Calculated properties

NH<sub>3</sub> on hydroxylated w-ZnO(0001) with 5.6 bridge-bonded OH per nm², associative (non-dissociative) adsorption at 0.92 nm⁻² by r²SCAN+rVV10 (remark: the slab has an unscreened polarization field; a bond of the surface opens) => shortest bond from adsorbate N to surface Zn 2.03 Å, shortest hydrogen bond (N-H···O, from the adsorbate's H to the acceptor) 1.84 Å, largest change in N-H bond length on adsorption 0.025 Å